Simulation summary

Crystal; Symmetry; Case; Method; Remark; Result
Cs2MgPbSe2S2; C2; -; r2SCAN meta-GGA; -; "directional harmonic mean hole mass ⟨1/mh*⟩⁻¹ 0.823 m_e; Γ-point frequency of the computational cell's topmost phonon branch 311.4 1/cm; alloy formation enthalpy from the I-42m parent compounds Cs2MgPbSe4 and Cs2MgPbS4 4.040 meV atom⁻¹"
CdZn3Hg2S5Se; Cm; +1.2% biaxial strain in the (001) plane; HSE06 hybrid DFT; -; "lattice parameter a 17.93 Å; b lattice parameter 4.059 Å; cell length c 7.976 Å; density ρ 5.580 g cm⁻³; average distance from each atom to its closest neighbor 2.443 Å; shortest bond length from Hg to its first coordination sphere 2.533 Å"
TaPt2Ni; I-4m2; -; N12; -; volume 14 Å³/atom
Hg4S3Se; I4/mmm; -; HSE06 hybrid DFT; -; heat of formation 0.0 eV/atom
IrPdNi2Ge2; P4mm; -; DFT-LDA; -; volume 13 Å³/atom
CaVZnF6; P312; in the SrVZnF6 lattice; TASK; -; largest on-site spin moment 2.804 Bohr magnetons
Co2RhNi3Sc6; Immm; -; DFT (PBEsol); -; θD from the mean sound velocity 371.6 K
La4Ni3O8; I4/mmm; -; DFT (PBEsol); "doubtful; without LO-TO splitting"; ω_max(Γ) 507 1/cm